First-principles data

When outward diffusion of N at the Si-terminated TaSi2(10-12) surface (the most weakly bound atom of an adsorbed layer of 9.8 N atoms/nm² (10 per cell), with the others left on the surface, from its most stable site up to 2.15 Å deep to that on the surface) is calculated with rev-vdW-DF2 (remark: not checked against measurements; the layer reconstructs the surface, and other reconstructions may be lower; metastable, as a structure with a displaced host atom lies lower; a lower minimum on the inner side makes the barrier from there higher; the saddle leads to a state with a displaced host atom), the preexponential factor A at 300 °C is 9.8e+12 s⁻¹.